With DFT (r2SCAN), we obtain for As substituting for Si at the Σ3 (111)[1-10] symmetric tilt boundary in fluorite NiSi2 (solute at its minimum-energy site, area per solute 0.88 nm²) a smallest As-Si spacing around the As solute of 2.41 angstrom, a smallest As-Ni spacing around the As solute of 2.41 angstrom, a Bader charge of the As solute of -0.34 e and a volume of the Voronoi polyhedron around the As solute of 19.3 Å³.